DFT results

Compound & Symmetry & Functional & Result \\
\hline
HoMnAl & Imma & r²SCAN & hyperbolic window width ΔE 0.00 eV; chroma in the L*a*b* color space 6; CIE L* 77.5; CIE a* 3; CIELAB b* 5; lowest plasma energy ħω_p over all polarisations 3.53 eV \\
orthorhombic TiGaGe & Cmcm & r²SCAN+rVV10 & hyperbolic window width ΔE 0.00 eV; chroma in the L*a*b* color space 3; CIE L* 78; CIE a* -3; CIELAB b* 2; lowest plasma energy ħω_p over all polarisations 3.96 eV \\
hexagonal YZrN & P$\bar{6}$m2 & r²SCAN & hyperbolic window width ΔE 0.00 eV; chroma in the L*a*b* color space 2; CIE L* 73; CIE a* -2; CIELAB b* 1; lowest plasma energy ħω_p over all polarisations 1.87 eV \\
monoclinic LiNiO$_{2}$ & C2/m & r²SCAN & hyperbolic window width ΔE 0.00 eV; chroma in the L*a*b* color space 2; CIE L* 59; CIE a* 1; CIELAB b* -2; total solar absorptance of a smooth, flat surface 76 % \\